Simulation summary

monoclinic Y2In2Ga [C2/m] by r²SCAN → density of states at the Fermi energy 0.62 per eV per atom